Calculated properties

Task: estimate the HSE result for the (Oᵢ–Cᵢ) defect complex in elemental silicon (charge +1, spin 1/2, about Cs symmetry, nucleus: Si with 4 Si at 2.33 to 2.36 Å, 3.16 Å from the atom with the most spin, mean of 2 alike) (remark: sensitive to the k-mesh; the isotropic part lacks core polarization).
Answer: isotropic ²⁹Si hyperfine coupling a -31.9 MHz and axial ²⁹Si hyperfine coupling b (A∥ = a + 2b) -5.22 MHz

Q: What does PBE0-D3(BJ)//ωB97X-D3(BJ) give for the gas-phase ion-pair formation e⁻ + AlBr2 → AlBr⁺ + Br⁻ + e⁻ (remark: not checked against measurements)?
A: The thermochemical threshold energy at 0 K is 8.18 eV.

Q: What does r²SCAN give for the V_N–O complex in tantalum(III) nitride [P6̄2m] (O next to 5 Ta) (remark: rough, from a coarse k-mesh)?
A: The relaxation volume is 0.5 Å³.

Q: What does RPBE//rev-vdW-DF2 give for dissociation of adsorbed CHC into C2* and H* on Si-terminated Mo₃Si(110) (remark: not checked against measurements)?
A: The reaction energy (each species adsorbed separately) is 0.61 eV.

Q: What does r2SCAN+rVV10 give for one Re atom on free-standing graphene with a Stone-Wales defect (where it lands) (remark: this method missed its lab check)?
A: The distance from the sheet's mid-plane is 1.24 Å.

Task: estimate the ωB97M-V/SMD//B3LYP-D4 with no outer waters result for aqueous-phase [MoO₂(OH)(H₂O)₃]+ (distorted octahedral, singlet).
Answer: intrinsic atomic orbital charge on Mo 1.90 e, mean intrinsic atomic orbital charge per water ligand 0.18 e, mean intrinsic atomic orbital charge per oxo ligand -0.55 e, intrinsic atomic orbital charge on the hydroxide ligand -0.33 e and intrinsic atomic orbital charge on the most positive H 0.454 e

Task: estimate the CCSD(T)//ωB97X-D3(BJ) result for the electron-impact fragmentation of Ir(CO)₃ gas into the anion Ir(CO)₂⁻ and the cation CO⁺ (remark: not checked against measurements).
Answer: thermochemical threshold energy at 0 K 13.17 eV

Q: What does PBE0-D3(BJ)/SMD//B3LYP-D4 give for the oxidation of the Si-Si bond in the SiGe cluster model SiH(GeH₃)(SiH₃)-SiH₃ by aqueous H₂O₂ (3 further explicit waters, etchant at 1 mol/L, multistep oxidation) (remark: this method missed its lab check)?
A: The Gibbs energy barrier at 25 °C (largest rise from the reactants or any minimum reached first) is 119.9 kJ/mol and the log10 of the Eyring rate per bond in s⁻¹ (25 °C, 1 mol/L of etchant) is -8.2.

Q: What does rev-vdW-DF2 give for one Mo atom on defect-free freestanding single-layer 1H-NbS₂ (where it lands) (remark: the same calculation in r2SCAN+rVV10 missed its lab check)?
A: The distance from the sheet's mid-plane is 2.14 Å.

Task: estimate the rev-vdW-DF2 result for the dissociation of adsorbed HF into adsorbed F and H on Al-terminated θ-CuAl₂(001) (remark: this method missed its lab check; the saddle is mainly another motion than the bond's breaking).
Answer: activation barrier from the adsorbed reactant 0.02 eV and energy of the transition state relative to the gas-phase reactant -0.17 eV

Q: What does r²SCAN give for copper diffusion via vacancies in ruthenium monoaluminide [Pm3̄m] (on Al's site, paired with a vacancy of Al) (remark: a structure wasn't relaxed in its final electronic state)?
A: The Bader charge of Cu (at the transition state) is 0.05 e, the magnetic moment of Cu (at the transition state) is 0.02 μB, the relaxation volume (at the transition state) is 0.0 Å³, the shortest Cu-Ru distance (at the transition state) is 2.54 Å and the shortest Cu-Al distance (at the transition state) is 2.94 Å.

Q: What does r²SCAN give for magnesium monoxide?
A: The distance from Mg to O (the 6 nearest O) is 2.10 Å and the stretching force constant between Mg and O (the 6 nearest O) is 1.4 eV/Å².

Task: estimate the r2SCAN+rVV10 result for the etch step HF(g) → F (on 1 In) + H (on 1 As) (HF splitting its H-F bond, starting over In and As) on bare In0.5Ga0.5As(110) (1.46 nm² cell) (remark: the alloy is an ordered stand-in; charges from the smooth valence density).
Answer: total Bader charge of the atoms that came from the gas (at the transition state) -0.50 e and total Bader charge of the atoms that came from the gas (with the products adsorbed) -0.91 e

Task: estimate the LC-ωPBE-D3(BJ)/SMD//B3LYP-D4 result for Ge-Si bond breaking by HF(aq) in SiGe modeled as a GeH(GeH₃)₂-SiH₃ cluster (3 further explicit waters, etchant at 1 mol/L, direct path with no adduct) (remark: this method missed its lab check; the change with temperature is unreliable; ωB97M-V's barriers for Ge and SiGe are far above those from measured etch rates).
Answer: log10 of the Eyring rate per bond in s⁻¹ (80 °C, 1 mol/L of etchant) -18.2

Q: What does r2SCAN+rVV10 give for a 5-atom Ni cluster on monolayer MoSe2 (lowest flat-lying form)?
A: The shortest Ni-Ni distance within the cluster is 3.21 Å, the shortest distance to a surface Se atom is 2.18 Å, the net Bader charge on the cluster is 1.07 e, the net Hirshfeld spin moment on the cluster is 0.0 μB and the adhesion energy against the free cluster frozen in this shape (positive if bound) is 10.25 eV.

Task: estimate the HSE06-D3(BJ)//r2SCAN+rVV10 result for the reaction O-InMe2* + H2O + H2O → O-InMe(OH)* + CH4 + H2O (co-reactant's ligand exchange; following O-H* + InMe3 → O-InMe2* + CH4; the grafted In is bonded to one O and one OH of the surface) on α-cristobalite SiO₂(101) terminated by 4.9 non-geminal single silanol groups per nm² (1.63 nm² cell) (remark: not checked against measurements).
Answer: co-adsorption energy of both molecules before reaction (negative if bound) -1.30 eV, reaction energy (from the separated reactants to the separated products) -0.71 eV, reaction energy (from the separated reactants to the separated products, at the best site found) -0.87 eV, reaction energy (from the separated reactants to the adsorbed products, before desorption) -1.91 eV and desorption energy of both gaseous products 1.20 eV